1. TaLaSrBaO6 [Cm], -1.5% uniaxial strain parallel to [001]: HSE06 electron band mass 0.77 mₑ
2. AgTaO3 (silver tantalate) [C2/m], under 6 GPa pressure: PBEsol electron band mass 0.50 mₑ
3. Sr2In3GaO8 [R-3m]: r2SCAN+rVV10 electron band mass 0.30 mₑ
4. MoSr3O6 [P21/c], -1% (100) biaxial strain: PBEsol electron band mass 0.97 mₑ
5. ZnPb2S2Se [Cmc21], -1.5% (001) biaxial strain: r2SCAN electron band mass 0.39 mₑ
6. NbCrCa2O6 [C2/m]: PBEsol electron band mass 0.69 mₑ
7. C14H8S2 [P21/c], at 2 GPa: SCC-DFTB+LJ (tight binding) electron band mass 3.70 mₑ
8. CTe2 (carbon ditelluride) [Pbcn], under 0.5 GPa pressure: MS1 (remark: doubtful) electron band mass 0.59 mₑ
9. C6H4N2O4 [P21/c], under 3 GPa pressure: SCAN+rVV10 electron band mass 2.18 mₑ
10. YGeTaO6 [P312]: mBJ electron band mass 0.97 mₑ
11. 2H-ScCuO2 [P63/mmc]: r2SCAN electron band mass 1.01 mₑ
12. anti-K2NiF4-type Bi2Ca4O: AM05 electron band mass 0.19 mₑ
13. ordered K2CuAs0.5Sb0.5 [Amm2]: HSE06 electron band mass 0.29 mₑ
14. HfGeO4 (hafnium germanate) [Cmmm]: PBEsol electron band mass 0.34 mₑ
15. ordered Cs0.5Rb0.5CuS0.5Se0.5 [Amm2]: PBEsol electron band mass 0.37 mₑ
16. AgNaI6 [P-1], (001) plane strained biaxially by +1.5%, remaining dimensions unchanged: PBEsol electron band mass 0.82 mₑ
17. Pb2SrTe3 [P-3m1]: optB88-vdW electron band mass 0.17 mₑ
18. GaZn2PN4 [I-4]: optB88-vdW electron band mass 0.28 mₑ
19. AuRbS2 [Cmcm]: TPSS electron band mass 0.64 mₑ
20. Ir2As3N [P21]: r2SCAN electron band mass 0.36 mₑ
21. CH3Br [P21/c]: PBEsol+D3(BJ) electron band mass 1.55 mₑ
22. GaInZnSe3Te [P1], +2.4% uniaxial strain parallel to [100]: PBEsol electron band mass 0.12 mₑ
23. ordered CdAl1.5Ga0.5Se4 [C2]: LDA electron band mass 0.16 mₑ
24. Sn2YLaSb2O12 [P31m], (0001) plane strained biaxially by +2.25%, remaining dimensions unchanged: TM electron band mass 0.46 mₑ
25. Bi2Si3O9 [P63/m], +2.4% uniaxial strain along [1-100]: r2SCAN electron band mass 0.89 mₑ
26. ordered Cs2Rb0.5K0.5Sb [P-6m2]: TPSS electron band mass 0.17 mₑ
27. GaTlLi2Se4 [I-42m], applied [001]–[110] shear of +4.5%: PBEsol electron band mass 0.12 mₑ
28. Ba2Lu2O5 [Ima2], +1.5% biaxial strain in the (100) plane: PBEsol electron band mass 0.46 mₑ
29. AuLi3I4 [Amm2], with the lattice vectors of Li3AgI4: PBEsol+U electron band mass 0.24 mₑ
30. BeCN2 [I-42d], +0.75% (001) biaxial strain: mBEEF electron band mass 0.92 mₑ
31. Hg2Cd5Se7 [R3m]: r2SCAN electron band mass 0.04 mₑ
32. orthorhombic barium metasilicate, -1.2% (100) biaxial strain: PBEsol electron band mass 0.42 mₑ